r²SCAN+rVV10, from the Fermi surface predicts that NdPt2B2C (I4/mmm) has a mean plasma frequency of 5.09 eV.
r²SCAN with the coupling to phonons gives Ti5Ge3 (P63/mcm, #193) a Sommerfeld coefficient γ in r2SCAN of 11.63 mJ/(mol K²).
an independent-particle absorption spectrum (r²SCAN+rVV10, shifted to HSE06's gap) gives BaCaNI (R3m, #160) an electronic permittivity by independent particles of 5.32, a long-wave birefringence by independent particles of 0.012, a long-wave refractive index by independent particles of 2.31, a Abbe number of 9.4, a spread of the onset of absorption between polarisations of 0.01 eV and a calculated height of the onset of absorption above the band gap of 0.18 eV.
r²SCAN predicts that CaAl2Se4 (Imma) has a volume of 25.4 Å³ per atom.
Boltzmann equation in PET-MAD, on a structure that the potential relaxed and DFT didn't gives Rb2SbP (P212121) (temperature: 300) a share of the lattice thermal conductivity that is tunnelling between modes at 300 K by the Boltzmann equation in a learned potential of 17 %, a share of the heat-carrying phonons' scattering that is by four-phonon collisions at 300 K by the Boltzmann equation in a learned potential of 12 % and a free path beyond which half of the heat is carried at 300 K by the Boltzmann equation in a learned potential of 12.1 nm.
HSE06, of the electrons alone, at long wavelengths gives Ba3In2O5F2 (I4/mmm) a birefringence of 0.079 and a refractive index of 1.839.
r²SCAN+rVV10 gives scandium iodide (ScI3) (P63/mmc, #194) a volume of 44.7 Å³ per atom.
r²SCAN gives Cd4AsSe2Cl (Pmn21, #31) a volume of 29.1 Å³ per atom.